Computed values

the gas-phase abstraction Al(CH3)3 + CF3 → Al(CH2)(CH3)2 + CHF3 by ωB97M-V//ωB97X-D3(BJ) (remark: this method missed its lab check on activation energies) → activation enthalpy at 298 K (from separated reactants, doublet path) 25.3 kJ/mol
the gas-phase reaction MoCp2 + SiF(OH)(OSiH3)2 → MoH(OSiF(OSiH3)2)Cp2, second reactant: a molecular model of a silanol beside a fluoride; surface modeled: silica by ωB97M-V//ωB97X-D3(BJ) (remark: not checked against measurements) → activation enthalpy at 298 K (from separated reactants, singlet path) 22.5 kJ/mol